First-principles data

With RS-DDH, we obtain for monoclinic SrZn2F6 (strontium zinc fluoride) (C2/m) a computed widest gap in the density of states around E_F of 9.867 eV and a computed energy of the lowest unoccupied state relative to the highest occupied state of 9.867 eV.
Calculations on Na substituting for Zn in LiNbO3-type ZnTiO3 (R3c) (1 in 8) with PBEsol yield a substitutional energy of 1.12 eV.
Calculations on a monoclinic Sr-Pt-In compound SrPt2In2(110) slab (C2/m) (d_slab = 12.1 Å) with WC (remark: doubtful: it includes the strain energy of another functional's geometry) yield a surface energy per unit area of 1.06 J/m².
Calculations on a hexagonal Mo2CSi(11-20) slab (P-6m2) (d_slab = 5.9 Å) with r2SCAN+SOC yield a surface energy per unit area of 2.43 J/m².
With SCAN+rVV10, we obtain for vanadium incorporated on the silicon sublattice in B20 nickel monosilicide (1 out of 16) an electronic DOS in a window of about ±0.4 eV centered on the Fermi energy of 0.429 states/eV per atom.
With PBEsol, we obtain for aluminum incorporated on the mercury sublattice (site 1 of 5) in monoclinic Mg2Hg5Te7 (magnesium mercury telluride) (Cm) (1 out of 15) a computed energy of the lowest unoccupied state relative to the highest occupied state of 0.000 eV.
With PBEsol, we obtain for the neutral carbon interstitial in tetragonal titanium(II) telluride (I41md) (Ti-rich case, periodic cell with 36 atoms) a defect formation enthalpy ΔH_f of 2.19 eV.
With SevenNet-0 (machine-learned potential), we obtain for the (101) surface plane of tetragonal Th2Ge (thorium germanide) (I4/mcm) (d_slab = 11.6 Å) a surface energy per unit area of 0.96 J/m².